## ZrTlTe2 (space group R3m, #160)
r2SCAN+rVV10 results
enthalpy of formation: -0.8 eV atom⁻¹

## PbLiBr3 (space group Cmcm, #63)
r2SCAN results
enthalpy of formation: -1.3 eV atom⁻¹

## YBa3B3N6 (space group R-3m, #166)
PBE results
enthalpy of formation: -1.0 eV atom⁻¹

## GaMg2 (space group P-62c, #190)
r2SCAN results
enthalpy of formation: -0.2 eV atom⁻¹
expt.: formation enthalpy -27.2 kJ/mol (derived from measured fusion and liquid mixing enthalpies, fusion and mixing calorimetry)

## TiK2Cl6 (space group P-31m, #162)
r2SCAN+rVV10 results
enthalpy of formation: -2.1 eV atom⁻¹
expt.: TiK2Cl6 (Fm-3m): formation enthalpy -1747 kJ/mol

## ZrLuTe (space group P4/nmm, #129)
r2SCAN+rVV10 results
enthalpy of formation: -0.9 eV atom⁻¹

## Hf5Pt19 (space group P-62m)
r2SCAN results
enthalpy of formation: -0.9 eV atom⁻¹

## SnRh5Ru2 (space group P4/mmm, #123)
r2SCAN results
enthalpy of formation: -0.1 eV atom⁻¹

## Be2TeSe (space group P-4m2, #115)
HSE06+D3 results
enthalpy of formation: -0.7 eV atom⁻¹

## Mg2SeS (space group P4/mmm)
r2SCAN+rVV10 results
enthalpy of formation: -1.6 eV atom⁻¹

## Ir5Ga3B2 (space group P4/mbm)
r2SCAN results
enthalpy of formation: -0.3 eV atom⁻¹

## Ti3PbO8 (space group P-421m, #113)
r2SCAN+rVV10 results
enthalpy of formation: -2.8 eV atom⁻¹

## Ni2La3B2N3 (space group I4/mmm, #139)
r2SCAN results
enthalpy of formation: -1.1 eV atom⁻¹

## AlLiTe2 (space group P-4m2, #115)
r2SCAN+rVV10 results
enthalpy of formation: -0.8 eV atom⁻¹

## PtLaCaGe (space group Amm2, #38)
r2SCAN results
enthalpy of formation: -1.0 eV atom⁻¹

## Zn2AuRh (space group P4/mmm, #123)
r2SCAN results
enthalpy of formation: -0.4 eV atom⁻¹

## Ga2TeSe (space group R3m)
rev-vdW-DF2 results
enthalpy of formation: -0.4 eV atom⁻¹

## BaGa2O4 (space group P6322)
r2SCAN results
enthalpy of formation: -2.4 eV atom⁻¹

## rammelsbergite (NiAs2)
r2SCAN results
enthalpy of formation: -0.3 eV atom⁻¹

## Cu6Ga4S9 (space group P1), no spin
r2SCAN results
enthalpy of formation: -0.6 eV atom⁻¹

## AlCuGeTe4 (space group I-4, #82)
r2SCAN+rVV10 results
enthalpy of formation: -0.2 eV atom⁻¹

## Y2CaSe4 (space group Imma, #74)
r2SCAN results
enthalpy of formation: -2.2 eV atom⁻¹

## ThGd2C2I (space group P-3m1, #164)
r2SCAN results
enthalpy of formation: -0.8 eV atom⁻¹

## SnTcW2 (space group Fm-3m, #225)
r2SCAN+rVV10 results
enthalpy of formation: 0.6 eV atom⁻¹